DFT results

Al_4 on clean Ti-terminated TiN(111), most stable cluster geometry obtained, surface reaction not included; RPBE (remark: the same calculation in r2SCAN+rVV10 missed its lab check; a larger cell may hold a lower, longer shape; the program warned about an electronic state; the slab's magnetism may be an artefact); binding energy per atom against isolated adatoms (positive if bound): 0.40 eV; energy to detach one atom as an isolated adatom: 0.44 eV
Co6 cluster adsorbed on monolayer WSe₂, most stable cluster geometry obtained, surface reaction not included; r²SCAN+rVV10 (remark: this method missed its lab check; rests on an intact structure that is metastable against reacting with the surface); binding energy per atom against isolated adatoms (positive if bound): 1.05 eV; energy to detach one atom as an isolated adatom: 1.82 eV; binding energy per atom against free atoms (positive if bound): 2.75 eV; energy to split into adsorbed clusters of 4 and 2 atoms: 2.26 eV; energy to split into adsorbed clusters of 3 and 3 atoms: 2.67 eV
a 4-atom Ti cluster on α-cristobalite SiO2(101) with 4.9 single silanols per nm², lowest form found, unreacted with the surface; DFT-PBEsol (remark: the same calculation in r2SCAN+rVV10 missed its lab check; may include a change of the surface itself; rests on an intact structure that is metastable against reacting with the surface); binding energy per atom against isolated adatoms (positive if bound): 2.14 eV; energy to detach one atom as an isolated adatom: 3.11 eV; energy per atom relative to the bulk metal: 2.34 eV; binding energy per atom against free atoms (positive if bound): 3.48 eV; energy to split into adsorbed clusters of 2 and 2 atoms: 1.02 eV
6-atom titanium cluster on the (111) surface of copper, most stable cluster geometry obtained, surface reaction not included; RPBE (remark: the same calculation in r2SCAN+rVV10 missed its lab check; a larger cell may hold a lower, longer shape; the program warned about an electronic state; its magnetic state differs between methods); binding energy per atom against isolated adatoms (positive if bound): 0.86 eV; energy to detach one atom as an isolated adatom: 1.15 eV; energy per atom relative to the bulk metal: 1.00 eV; binding energy per atom against free atoms (positive if bound): 3.81 eV; energy to split into adsorbed clusters of 4 and 2 atoms: 1.44 eV; energy to split into adsorbed clusters of 3 and 3 atoms: 0.99 eV
cluster of 4 Rh atoms on the bare NiAl(110) surface, most stable cluster geometry obtained, surface reaction not included; RPBE (remark: the same calculation in r2SCAN+rVV10 missed its lab check; a larger cell may hold a lower, longer shape); binding energy per atom against isolated adatoms (positive if bound): 0.27 eV; energy to detach one atom as an isolated adatom: 0.32 eV; energy per atom relative to the bulk metal: 0.61 eV; binding energy per atom against free atoms (positive if bound): 4.38 eV; energy to split into adsorbed clusters of 2 and 2 atoms: 0.56 eV
a 5-atom Ir cluster on bare AlN(10-10), lowest form found, unreacted with the surface; rev-vdW-DF2 (remark: the same calculation in r2SCAN+rVV10 missed its lab check; a larger cell may hold a lower, longer shape); binding energy per atom against isolated adatoms (positive if bound): 1.67 eV; energy to detach one atom as an isolated adatom: 2.16 eV; energy per atom relative to the bulk metal: 2.00 eV; binding energy per atom against free atoms (positive if bound): 5.71 eV; energy to split into adsorbed clusters of 3 and 2 atoms: 1.80 eV
cluster of 5 Ag atoms on the bare TaC(100) surface, most stable cluster geometry obtained, surface reaction not included; r²SCAN+rVV10 (remark: this method missed its lab check); binding energy per atom against isolated adatoms (positive if bound): 0.64 eV; energy to detach one atom as an isolated adatom: 0.76 eV; energy per atom relative to the bulk metal: 0.71 eV; binding energy per atom against free atoms (positive if bound): 2.46 eV; energy to split into adsorbed clusters of 3 and 2 atoms: 1.37 eV
Pt5 cluster adsorbed on monolayer WS₂, most stable cluster geometry obtained, surface reaction not included; DFT-PBEsol (remark: the same calculation in r2SCAN+rVV10 missed its lab check); binding energy per atom against isolated adatoms (positive if bound): 0.98 eV; energy to detach one atom as an isolated adatom: 1.24 eV; energy per atom relative to the bulk metal: 2.11 eV; energy to split into adsorbed clusters of 3 and 2 atoms: 2.90 eV
2-atom Ru cluster on bare bixbyite In2O3(111), lowest-energy isomer located, incl. any surface reaction; HSE06+D3(BJ)//r²SCAN+rVV10 (remark: the same calculation in r2SCAN+rVV10 missed its lab check; it reacts with the surface, and a lower structure may well be missing; the program warned about an electronic state); binding energy per atom against isolated adatoms (positive if bound): 0.12 eV; binding energy per atom against free atoms (positive if bound): 3.53 eV
a 3-atom Mo cluster on W(110), lowest form found, unreacted with the surface; DFT-PBEsol (remark: the same calculation in r2SCAN+rVV10 missed its lab check); binding energy per atom against isolated adatoms (positive if bound): 0.23 eV; energy to detach one atom as an isolated adatom: 0.39 eV; energy per atom relative to the bulk metal: 0.68 eV; binding energy per atom against free atoms (positive if bound): 6.44 eV
2-atom iridium cluster supported on clean CoSi₂(111) with Si-Co-Si trilayer termination, lowest-energy isomer located, incl. any surface reaction; RPBE (remark: the same calculation in r2SCAN+rVV10 missed its lab check; it reacts with the surface, and a lower structure may well be missing); binding energy per atom against isolated adatoms (positive if bound): -0.65 eV; energy per atom relative to the bulk metal: 0.24 eV; binding energy per atom against free atoms (positive if bound): 6.29 eV
a 5-atom Ir cluster on monolayer MoS2, lowest form found, unreacted with the surface; r²SCAN+rVV10 (remark: this method missed its lab check); binding energy per atom against isolated adatoms (positive if bound): 1.52 eV; energy to detach one atom as an isolated adatom: 2.35 eV; energy per atom relative to the bulk metal: 2.87 eV; binding energy per atom against free atoms (positive if bound): 4.71 eV
6-atom rhodium cluster on the (110) surface of molybdenum, most stable cluster geometry obtained, surface reaction not included; r²SCAN+rVV10 (remark: this method missed its lab check); binding energy per atom against isolated adatoms (positive if bound): 0.18 eV; energy to detach one atom as an isolated adatom: 0.22 eV; energy per atom relative to the bulk metal: -0.38 eV; binding energy per atom against free atoms (positive if bound): 6.17 eV; energy to split into adsorbed clusters of 4 and 2 atoms: 0.45 eV; energy to split into adsorbed clusters of 3 and 3 atoms: 0.49 eV
6-atom tungsten cluster on the (111) surface of rhodium, most stable cluster geometry obtained, surface reaction not included; r²SCAN+rVV10 (remark: this method missed its lab check; a larger cell may hold a lower, longer shape; the program warned about an electronic state; the slab's magnetism may be an artefact); binding energy per atom against isolated adatoms (positive if bound): 0.48 eV; energy per atom relative to the bulk metal: 1.50 eV; binding energy per atom against free atoms (positive if bound): 6.85 eV; energy to split into adsorbed clusters of 4 and 2 atoms: 1.68 eV; energy to split into adsorbed clusters of 3 and 3 atoms: 1.24 eV
cluster of 6 Au atoms on the bare ZrN(100) surface, most stable cluster geometry obtained, surface reaction not included; RPBE (remark: the same calculation in r2SCAN+rVV10 missed its lab check; a larger cell may hold a lower, longer shape); binding energy per atom against isolated adatoms (positive if bound): -0.11 eV; energy per atom relative to the bulk metal: -0.07 eV; binding energy per atom against free atoms (positive if bound): 2.53 eV; energy to split into adsorbed clusters of 4 and 2 atoms: -0.17 eV; energy to split into adsorbed clusters of 3 and 3 atoms: -0.09 eV
a 5-atom Rh cluster on Pt(111), lowest form found, unreacted with the surface; RPBE (remark: the same calculation in r2SCAN+rVV10 missed its lab check); binding energy per atom against isolated adatoms (positive if bound): 0.53 eV; energy to detach one atom as an isolated adatom: 0.79 eV; energy per atom relative to the bulk metal: 0.86 eV; binding energy per atom against free atoms (positive if bound): 4.13 eV; energy to split into adsorbed clusters of 3 and 2 atoms: 0.88 eV
a 6-atom Sb cluster on bare α-Al2O3(0001), lowest form found, unreacted with the surface; rev-vdW-DF2 (remark: the same calculation in r2SCAN+rVV10 missed its lab check); binding energy per atom against isolated adatoms (positive if bound): 1.45 eV; energy to detach one atom as an isolated adatom: 1.91 eV; binding energy per atom against free atoms (positive if bound): 2.69 eV; energy to split into adsorbed clusters of 4 and 2 atoms: 0.89 eV; energy to split into adsorbed clusters of 3 and 3 atoms: 1.16 eV
3-atom tungsten cluster supported on β-Si₃N₄(10-10) bearing 4.5 NH₂ and 4.5 NH per square nanometre, most stable cluster geometry obtained, surface reaction not included; DFT-PBEsol (remark: the same calculation in r2SCAN+rVV10 missed its lab check; may include a change of the surface itself; rests on an intact structure that is metastable against reacting with the surface); binding energy per atom against isolated adatoms (positive if bound): 3.67 eV; energy to detach one atom as an isolated adatom: 5.37 eV; energy per atom relative to the bulk metal: 4.40 eV; binding energy per atom against free atoms (positive if bound): 4.74 eV
Ni_4/W₂N(001), tetragonal β-Mo₂N prototype, unterminated, most stable cluster geometry obtained, surface reaction not included; DFT-PBEsol (remark: the same calculation in r2SCAN+rVV10 missed its lab check; rests on an intact structure that is metastable against reacting with the surface; the surface is metastable, as it has a lower form); binding energy per atom against isolated adatoms (positive if bound): -0.02 eV; energy to detach one atom as an isolated adatom: -0.15 eV; energy per atom relative to the bulk metal: 0.25 eV; binding energy per atom against free atoms (positive if bound): 5.21 eV; energy to split into adsorbed clusters of 2 and 2 atoms: 0.85 eV
4-atom Cu cluster on CH₃-terminated Si(111), with one CH₃ per top-layer Si atom, most stable cluster geometry obtained, surface reaction not included; HSE06+D3(BJ)//r²SCAN+rVV10 (remark: the same calculation in r2SCAN+rVV10 missed its lab check; an atom lies within the surface; includes the cost of raising sunken adatoms to the surface); binding energy per atom against isolated adatoms (positive if bound): -0.23 eV
cluster of 2 Ta atoms on the bare GaAs(110) surface, lowest-energy isomer located, incl. any surface reaction; rev-vdW-DF2 (remark: the same calculation in r2SCAN+rVV10 missed its lab check; may include a change of the surface itself; it reacts with the surface, and a lower structure may well be missing); binding energy per atom against isolated adatoms (positive if bound): 0.94 eV; energy per atom relative to the bulk metal: 1.81 eV; binding energy per atom against free atoms (positive if bound): 6.44 eV
α-MoO₃(010)-supported Ru_2 cluster (bare support), most stable cluster geometry obtained, surface reaction not included; DFT-PBEsol (remark: the same calculation in r2SCAN+rVV10 missed its lab check); binding energy per atom against isolated adatoms (positive if bound): 0.75 eV; energy to detach one atom as an isolated adatom: 1.50 eV; energy per atom relative to the bulk metal: 2.25 eV; binding energy per atom against free atoms (positive if bound): 5.52 eV
cluster of 3 Rh atoms on the bare RuAl(110) surface, most stable cluster geometry obtained, surface reaction not included; DFT-PBEsol (remark: the same calculation in r2SCAN+rVV10 missed its lab check); binding energy per atom against isolated adatoms (positive if bound): 0.36 eV; energy to detach one atom as an isolated adatom: 0.73 eV; energy per atom relative to the bulk metal: 0.60 eV; binding energy per atom against free atoms (positive if bound): 6.07 eV
Rh4 adsorbed on clean wurtzite ZnO(10-10), most stable cluster geometry obtained, surface reaction not included; rev-vdW-DF2 (remark: the same calculation in r2SCAN+rVV10 missed its lab check; its magnetic state differs between methods); binding energy per atom against isolated adatoms (positive if bound): 1.38 eV; energy to detach one atom as an isolated adatom: 1.87 eV; energy per atom relative to the bulk metal: 2.19 eV; binding energy per atom against free atoms (positive if bound): 3.93 eV